Task: estimate the HSE06 ΔSCF on r2SCAN geometries result for C on O's site next to N on O's site in α-Al2O3 in R-3c (charge +3, atom: Al with 4 O at 1.74 to 1.96 Å, 1 N at 1.99 Å and 1 C at 2.22 Å, 2.0 Å from the defect) (remark: such values missed their lab check, which had only other elements).
Answer: core-level Al 2p binding-energy shift (relative to the perfect crystal) 1.55 eV